Ba<sub>2</sub>Pd(AsO<sub>4</sub>)<sub>2</sub> (space group C2/m) / r²SCAN / formation enthalpy: -2.01 eV per atom
Ba<sub>4</sub>CaNb<sub>3</sub>O<sub>12</sub> (space group Im-3m) / r²SCAN / formation enthalpy: -3.18 eV per atom
SrPdGe (space group P-6m2) / r²SCAN / formation enthalpy: -0.73 eV per atom
Ba<sub>5</sub>La<sub>3</sub>Ga<sub>4</sub>O<sub>16</sub> (space group P1) / r²SCAN / formation enthalpy: -2.83 eV per atom
Li<sub>2</sub>CaPuCl<sub>8</sub> (space group P-1) / r²SCAN+rVV10 / formation enthalpy: -2.26 eV per atom
(H<sub>3</sub>O)Br·3H<sub>2</sub>O (space group P2<sub>1</sub>) / r²SCAN+rVV10 / formation enthalpy: -1.00 eV per atom
TiCo5Ga4 (space group P4/mmm) / r²SCAN / formation enthalpy: -0.26 eV per atom
K<sub>3</sub>PmCl<sub>6</sub> (space group P2<sub>1</sub>/c) / r²SCAN+rVV10 / formation enthalpy: -2.48 eV per atom
Mg<sub>2</sub>Ni<sub>3</sub>Rh (space group R-3m) / r²SCAN / formation enthalpy: -0.21 eV per atom
K<sub>3</sub>AcSb<sub>2</sub>Se<sub>6</sub> (space group C2/m) / r²SCAN+rVV10 / formation enthalpy: -1.22 eV per atom
SrCu3S3 (space group P63/m) / r²SCAN / formation enthalpy: -0.85 eV per atom
Na4Br3Cl (space group Pm-3m) / r²SCAN+rVV10 / formation enthalpy: -1.88 eV per atom
C<sub>14</sub>H<sub>15</sub>N<sub>3</sub>OS<sub>2</sub> (space group P-1) / r²SCAN+rVV10 / formation enthalpy: -0.10 eV per atom
Mo<sub>3</sub>NiB<sub>3</sub> (space group Cmcm) / r²SCAN / formation enthalpy: -0.51 eV per atom
Nb2MnFe3 (space group R-3m) / r²SCAN / formation enthalpy: -0.02 eV per atom
SrCa<sub>2</sub> (space group P4/nmm) / r²SCAN / formation enthalpy: 0.01 eV per atom
NdCoIn5 (space group P4/mmm) / r²SCAN / formation enthalpy: -0.34 eV per atom
Tl<sub>2</sub>RaS<sub>2</sub> (space group R-3m) / r²SCAN+rVV10 / formation enthalpy: -1.16 eV per atom
K3AgSe2 (space group R-3c) / r²SCAN+rVV10 / formation enthalpy: -1.04 eV per atom
K<sub>3</sub>CrPu<sub>2</sub>Te<sub>6</sub> (space group C2/m) / r²SCAN+rVV10 / formation enthalpy: -1.20 eV per atom
La<sub>3</sub>ZnAl (space group Cmcm) / r²SCAN / formation enthalpy: -0.29 eV per atom
MgZr<sub>2</sub>N (space group R3m) / r²SCAN / formation enthalpy: -0.96 eV per atom
Ag2Bi2Al2S3Cl8 (space group P-62c) / r²SCAN+rVV10 / formation enthalpy: -1.19 eV per atom
Hf<sub>2</sub>CoIrBi<sub>2</sub> (space group Pm) / r²SCAN / formation enthalpy: -0.50 eV per atom